Computed values

## Ga2TeSe2 (Cc)
r2SCAN+rVV10 results
net magnetization: 0.00 μB/atom

## LiCr4AlC2 (Pmma)
r2SCAN meta-GGA results
net magnetization: 0.00 μB/atom

## BaBiSbSe2 (P21/m)
r2SCAN meta-GGA results
net magnetization: 0.00 μB/atom

## CaMgTe2 (R-3m)
r2SCANh results
net magnetization: 0.00 μB/atom

## Ba2NiAlN3 (P21/c)
r2SCAN meta-GGA results
net magnetization: 0.00 μB/atom

## KCu2Ni2S3 (Pmm2)
r2SCAN meta-GGA results
remark: the magnetic order is undecided
net magnetization: 0.30 μB/atom

## Li6Mn2ON2S (R3m)
r2SCAN meta-GGA results
net magnetization: 0.00 μB/atom

## AgNiFe4F15 (P21/m)
r2SCAN+U results
net magnetization: 0.00 μB/atom

## MgAlSb (Cm)
r2SCAN+rVV10 results
net magnetization: 0.00 μB/atom

## AuInHfO5 (P21/c)
r2SCAN meta-GGA results
net magnetization: 0.00 μB/atom

## La2MgNiO5 (P-6m2)
r2SCAN+U results
net magnetization: 0.00 μB/atom

## Nb3AlC (Cmcm)
r2SCAN meta-GGA results
net magnetization: 0.00 μB/atom